First-principles data

formula	system	functional	remark	result
PH₃ adsorbed on the Rh(100) surface	-	rev-vdW-DF2	this method missed its lab check	adsorption energy E_ads (negative = bound) -1.76 eV
RuCp2 adsorbed on fluorinated bixbyite In2O3(111), with 10.1 F per nm²	coverage 0.56 per nm², intact	r2SCAN+rVV10	not checked against measurements; the gap nearly closes, so it's sensitive to the cell and method; one of several forms of this termination	adsorption energy (negative if bound) -0.94 eV
cyclopentadiene/Ir(100) adsorption system	-	RPBE//rev-vdW-DF2	the same calculation in rev-vdW-DF2 missed its lab check	adsorption energy E_ads (negative = bound) -1.60 eV; formation energy referenced to gas-phase CH₄ and H₂ 4.90 eV
Ge(100)-(2×1) with one OH and one H on each dimer (OH all on the same side of the row) and adsorbed SiH₂I₂	molecularly adsorbed at 0.78 per nm²	HSE06-D3//r2SCAN+rVV10	not checked against measurements; at best metastable, as a reacted form is lower in r2SCAN+rVV10	adsorption energy (negative if bound) -0.85 eV
Ru(acac)3 adsorbed on Ru(10-15) precovered with 5.9 CO per nm²	1.69 nm² cell, acac: acetylacetonate	optB88-vdW//rev-vdW-DF2	the same calculation in rev-vdW-DF2 missed its lab check on clean surfaces	adsorption energy E_ads (negative = bound) -4.06 eV; adsorption energy difference from the bare surface (positive if weaker) 1.56 eV
AlI adsorbate on the CoAl(110) slab with mixed Al–Co termination and a pre-existing O adlayer of 6.6 atoms/nm²	slab area 0.91 × 10⁻¹⁴ cm² per cell	optB88-vdW//rev-vdW-DF2	the same calculation in rev-vdW-DF2 missed its lab check on clean surfaces	adsorption energy E_ads (negative = bound) -3.69 eV; adsorption energy difference from the bare surface (positive if weaker) -0.68 eV
CoCp2 adsorbed on bare NiSi(010), in the setting Pnma, whose b is the shortest axis	molecularly adsorbed at 0.89 per nm²	r2SCAN+rVV10	not checked against measurements; partly dissociated, with a bond stretched by over 18%; the thin slab distorts; the surface is metastable, as it has a lower form; a bond of the surface opens	adsorption energy (negative if bound) -2.27 eV
MoCp(CO)2(NO) adsorbed on Mo(110) precovered with 6.8 O per nm²	slab area 1.75 × 10⁻¹⁴ cm² per cell	RPBE//rev-vdW-DF2	the same calculation in rev-vdW-DF2 missed its lab check on clean surfaces; an adsorbed state may be short-lived	adsorption energy E_ads (negative = bound) -2.65 eV
methanol adsorbed on clean InAs(110)	molecularly adsorbed at 0.64 per nm²	ωB97M-V//r2SCAN+rVV10	the same calculation in r2SCAN+rVV10 missed its lab check	adsorption energy (negative if bound) -0.93 eV
Co(acac)3 adsorbed on Si-terminated CoSi2(111) precovered with 4.0 I per nm²	1.49 nm² cell, acac: acetylacetonate	RPBE//rev-vdW-DF2	the same calculation in rev-vdW-DF2 missed its lab check on clean surfaces	adsorption energy E_ads (negative = bound) 0.48 eV
adsorbed CH₃I on Al-terminated NiAl(100)	-	optB88-vdW//rev-vdW-DF2	the same calculation in rev-vdW-DF2 missed its lab check	adsorption energy E_ads (negative = bound) -0.77 eV; reaction energy to form it from the gases CH₄, HI and H₂ -0.13 eV
Cu(P(CH3)3)(acac) adsorbed on Al/Cu-terminated η2-CuAl(001) (axes b < c < a)	acac: acetylacetonate	optB88-vdW//rev-vdW-DF2	the same calculation in rev-vdW-DF2 missed its lab check	adsorption energy E_ads (negative = bound) -3.49 eV; formation energy referenced to solid Cu and gas-phase CH₄, H₂O, PH₃ and H₂ 3.34 eV